Computed values

At the HSE06-D3(BJ)//r2SCAN+rVV10 level, the etch step *AlCl + HCl(g) → *AlCl-Cl + H (on 1 O) (HCl splitting its H-Cl bond; once the site has reacted with 1 HCl) on clean (1-102) face of α-phase Al₂O₃ (1.22 nm² slab model) shows a calculated gap of the thin slab with its surface states (before the step) of 5.71 eV, a highest occupied level of the slab (before the step, relative to vacuum) of -7.78 eV and a lowest unoccupied level of the slab (before the step, relative to vacuum) of -2.07 eV.